DFT results

| formula | space group | theory | result | expt. |
|---|---|---|---|---|
| tetragonal WO3 | P4/ncc, #130 | DFT-HSE06 | theoretical largest gap near EF 2.012 eV; theoretical occupied-unoccupied gap 2.012 eV | WO3 (P21/c): band gap 2.7 eV (indirect) |
| BaSrMgZnN | Pmmm | DFT-PBEsol | Debye temperature from elastic constants 268.4 K | - |